* GdAsO4 (I41/amd): PBE0 lowest zone-center optical phonon frequency (negative if imaginary) 100.3 cm⁻¹
* MgCuGaSe3 (Cm): HSE06 calculated E_gap 1.35 eV
* BaAu5 (P6/mmm): r²SCAN ΔEf -0.49 eV per atom
* WRu3 (P63/mmc): r²SCAN ΔEf -0.06 eV per atom
* CaRuO4 (I41/a), -0.5% biaxial strain in the (001) plane: PBEsol lowest zone-center optical phonon frequency (negative if imaginary) 31.47 cm⁻¹
* Al4AsSb3 (P3m1): LDA Debye temperature derived from elastic moduli 300.7 K
* KLaPo2 (P63/mmc): PET-MAD-S 1.6 (machine-learned potential) Voigt–Reuss–Hill shear modulus 15.87 GPa, Hill Young's modulus EH 40.75 GPa, elastic constant C11 61.15 GPa, elastic constant C12 32.29 GPa, elastic constant C13 16.12 GPa, elastic constant C33 42.19 GPa
* ZrIrCoAl (F-43m): LDA ΔEf -0.75 eV per atom
* LaMn2Sb2 (P-3m1): r²SCAN atomic volume 26.9 Å3/atom
* SrMn2H6 (P6/mmm): LDA+U DOS within ~0.2 eV of EF 0.155 states/eV per atom, spin polarization near EF -65.34 %, highest spin moment of any atom 3.803 μ_B
* AlSb (F-43m), +2.4% biaxial strain in the (110) plane, other dimensions held: LDA calculated E_gap 0.94 eV [measured: unstrained AlSb (zincblende, F-43m): band gap = 1.65 eV]
* VHfTaC3 (Imm2): r2SCAN+SOC ΔEf -0.76 eV per atom
* KCoO2 (P4/nmm): r2SCAN-L (remark: not the ground state) ΔEf -1.32 eV per atom
* SrNi2As2 (I4/mmm): r²SCAN atomic volume 18.2 Å3/atom
* ScTiIrGa (P4mm): PBEsol direction-averaged ρλ 13.41 10⁻¹⁶ Ω m², in-plane ρ0 × λ (⊥ c) 18.62 10⁻¹⁶ Ω m², product of resistivity and electron mean free path along the c direction 8.601 10⁻¹⁶ Ω m², Poisson's ratio from the Hill-averaged bulk and shear moduli 0.308, isotropic aggregate VP 4.877 km s⁻¹, polycrystalline transverse sound velocity 2.568 km s⁻¹
* BaMgAsBr (P4/nmm): HSE06 calculated lowest direct band-gap energy E_dir 2.007 eV
* Sr4PbO5 (I4): SevenNet-l3i5 (machine-learned potential) lowest zone-center optical phonon frequency (negative if imaginary) 33.98 cm⁻¹
* CaHgF4 (P4/mmm): r²SCAN maximum phonon frequency at Γ (simulation cell) 390.5 cm⁻¹, energy of mixing ΔE_mix (reference states: CaF2 and HgF2, both in space group Fm-3m) 1.341 meV atom⁻¹
* ZrTiAu8 (P4/m): r²SCAN (remark: without LO-TO splitting) highest phonon wavenumber at q = 0 (without LO–TO splitting) 202 cm⁻¹
* Zn5S2SeTe2 (R3m), +1.5% uniaxial strain along [1-100]: MACE-MPA-0+D3(BJ) (machine-learned potential) atomic volume 23.7 Å3/atom
* Ga2Sc2BN5 (Imm2): r²SCAN calculated E_gap 2.27 eV
* Be2Cd2STe3 (Pmm2): r²SCAN ΔEf -0.53 eV per atom
* MoRh6Ga (P4/mmm): LDA DOS within ~0.4 eV of EF 0.760 states/eV per atom
* Li2CdSnTe2Se2 (Fmm2): HISS (remark: doubtful) mh* (harmonic average over directions) 0.439 m_0